Computed values

When an unsupported (100) nanosheet comprising 8 cationic layers of t-HfO2 (P42/nmc) (indexed on a 3.6 × 3.6 × 5.2 Å cell, with 1 × (3 O replaced by 2 N) on each face per 37 Å² cell) is calculated with PBEsol on r2SCAN+rVV10 geometries (remark: not checked against measurements; it may have no barrier to the lower form; only metastable), the surface energy (mean of both faces, relative to the crystal and free NH3 and H2O at 0 K) is 3.25 J/m2, the energy relative to the bulk monoclinic (P21/c) phase and free NH3 and H2O at 0 K is 1067.3 meV per cation and the magnitude of the difference between its faces' vacuum levels is 0.00 eV.